Compound	Symmetry	Method	Result
GdCo(NH2)6	R-3	r²SCAN+rVV10	mean atomic volume 7.5 Å³ per atom
Na2CdO2	Pnc2	r2SCAN meta-GGA	formation enthalpy -1.34 eV per atom